With DFT-r2SCAN, we obtain for tetragonal Ti2Pt3AuAl14 (I4/mmm) a ΔEf of -0.7 eV per atom. Calculations on L21 Co2ZrSn with DFT-r2SCAN yield a shear modulus μ of 87 GPa and a Young's modulus of 222 GPa.